Within r²SCAN+rVV10 shifted to the HSE06 gap, C24H26N4O4 in P-1 is found to have a refractive index at 589 nm (at 50° from c) of 1.53, a refractive index at 589 nm (at 31° from b) of 1.86 and a refractive index at 589 nm (nearly perpendicular to the bc plane) of 2.27.